Formula & Symmetry & Functional & Remark & Electron band mass [m₀] \\
\hline
Ni2MgO3 & P-3m1, No. 164 & PBEsol & doubtful: the gap is so narrow that the bands may be inverted & 1.06 \\